Calculated properties

compound & symmetry & case & theory & remark & lowest zone-center optical phonon frequency (negative if imaginary) [cm-1] \\
\hline
SrCu$_{3}$O$_{4}$ & #65 & under uniaxial strain of -1.5% in the [010] direction, other dimensions fixed & DFT-PBEsol & doubtful & 121.3 \\
BaSrZnWO$_{6}$ & #216 & - & DFT-PBEsol & - & -93.81 \\